{"formula": "orthorhombic WHfO4", "sg": "Cmmm", "case": "biaxial ε∥ = +2.4%, (001) plane", "xc": "MACE-MPA-0 (machine-learned potential)", "remark": "doubtful: it relaxed to a cell whose proportions differ from the given one's by over 8%", "E_strained − E_unstrained [meV atom⁻¹]": 10.59, "mean in-plane stress σ∥ (positive = tensile) [GPa]": 5.582}
{"formula": "orthorhombic ordered Cd0.4Zn0.6Se0.8Te0.2", "sg": "Imm2", "case": "under biaxial strain of +3% in the (001) plane, other dimensions fixed", "xc": "Stillinger-Weber (force field)", "E_strained − E_unstrained [meV atom⁻¹]": 19.15, "mean in-plane stress σ∥ (positive = tensile) [GPa]": 3.751}
{"formula": "FeCo5Pt6", "sg": "Cmmm", "case": "+3% biaxial strain in the (001) plane", "xc": "DFT-PBE", "remark": "doubtful", "E_strained − E_unstrained [meV atom⁻¹]": 30.24}
{"formula": "trigonal ordered In0.5Ga0.5P", "sg": "P3m1", "case": "[0001] axis strained uniaxially by +0.8%", "xc": "DFT (LDA)", "E_strained − E_unstrained [meV atom⁻¹]": 0.628, "axial stress under uniaxial loading (tensile positive) [GPa]": 1.211}
{"formula": "MgCdF4", "sg": "Cmmm", "case": "+1% biaxial strain in the (001) plane, other dimensions held", "xc": "DFT-PBEsol", "E_strained − E_unstrained [meV atom⁻¹]": 1.050, "mean in-plane stress σ∥ (positive = tensile) [GPa]": 1.930}
{"formula": "orthorhombic ordered Sn0.25Ge0.5Si0.25O2", "sg": "Pmmm", "case": "biaxial ε∥ = +1.5%, (001) plane", "xc": "DFT-PBE", "E_strained − E_unstrained [meV atom⁻¹]": 8.203, "mean in-plane stress σ∥ (positive = tensile) [GPa]": 8.811}
{"formula": "orthorhombic LaScAl2O6", "sg": "Imm2", "case": "[001] axis strained uniaxially by +1%", "xc": "PET-OMat-S (machine-learned potential)", "E_strained − E_unstrained [meV atom⁻¹]": 1.018, "axial stress under uniaxial loading (tensile positive) [GPa]": 3.074}
{"formula": "orthorhombic Nb2O5", "sg": "Cmmm", "case": "[100] axis strained uniaxially by +1.6%", "xc": "DFT-PBEsol", "E_strained − E_unstrained [meV atom⁻¹]": 2.451, "axial stress under uniaxial loading (tensile positive) [GPa]": 3.742}
{"formula": "rhombohedral GeScSbTe4", "sg": "R3m", "case": "biaxial ε∥ = -1.6%, (0001) plane", "xc": "rev-vdW-DF2", "E_strained − E_unstrained [meV atom⁻¹]": 3.650, "mean in-plane stress σ∥ (positive = tensile) [GPa]": -1.188}
{"formula": "θ-TaN", "sg": "P-6m2", "case": "under biaxial strain of -3% in the (0001) plane, other dimensions fixed", "xc": "MACE-MPA-0 (machine-learned potential)", "E_strained − E_unstrained [meV atom⁻¹]": 64.44, "mean in-plane stress σ∥ (positive = tensile) [GPa]": -34.41}
{"formula": "tetragonal ordered Ba0.5Sr0.5TiO3", "sg": "P4/mmm", "case": "[001] axis strained uniaxially by -0.5%", "xc": "rigid-ion Morse (force field)", "E_strained − E_unstrained [meV atom⁻¹]": 0.153, "axial stress under uniaxial loading (tensile positive) [GPa]": -0.771}
{"formula": "tetragonal ordered Mn3In0.5Ga0.5N", "sg": "P4/mmm", "case": "biaxial ε∥ = -3%, (001) plane", "xc": "MACE-MPA-0 (machine-learned potential)", "E_strained − E_unstrained [meV atom⁻¹]": 16.69, "mean in-plane stress σ∥ (positive = tensile) [GPa]": -8.070}